First-principles data

A Si atom (in CH3Si; bonded to C, and to 2 Ru and Al of the surface) of reacted SiMeCl3 (split into CH3Si (on Al and Ru) and 3 × Cl (on Al and Ru)) on clean (110)-oriented RuAl surface (coverage 1.00 per nm²) was studied in r²SCAN+rVV10 (remark: other products may be lower), where its Si-C bond distance equals 1.86 Å, its silicon–ruthenium bond distance to the surface equals 2.26 Å, its silicon–aluminum bond distance to the surface equals 2.65 Å and its vertical distance above the highest heavy atom of the adsorbate-free surface equals 1.8 Å.